First-principles data

At the DFT (LDA) level, Ge1 O4 Ti1 [No. 71] (remark: doubtful: the cell and its end members may not have kept one structure) shows a ΔE_mix vs. I4/mmm TiO₂ and I4/mmm GeO₂ of -33.36 meV/atom.